DFT results

1. Ti3MoCo2Si3 in Amm2, (010) surface, 21.5 Å film: HSE06 work function 4.08 eV